Formula & Case & Functional & Remark & Result \\
\hline
a-In-Ga-O (cation ratio In:Ga = 1:2) & Ga atom (bonded to 4 O; 3.90 Å from the defect) at interstitial H (charge +1; as a hydroxyl; nearest metals Ga at 2.5 Å, Ga at 2.6 Å, Ga at 2.8 Å, Ga at 2.9 Å and In at 3.1 Å) & r2SCAN & such values missed their lab check; a learned potential made the glass; includes a lasting rearrangement of the glass & ⁷¹Ga quadrupolar coupling constant C_Q 18.9 MHz; electric field gradient asymmetry parameter 0.80 \\
amorphous In-Ga oxide (In:Ga = 1:5) & Ga atom (bonded to 4 O; to 5 O without the defect; 1.95 Å from the defect) at an O vacancy (charge 0; the missing O was bonded to 4 Ga; nearest metals Ga at 1.5 Å, Ga at 2.0 Å, Ga at 2.3 Å, Ga at 2.4 Å and Ga at 3.3 Å) & HSE06 on r2SCAN geometries & such values missed their lab check; a learned potential made the glass & ⁷¹Ga quadrupolar coupling constant C_Q 14.2 MHz \\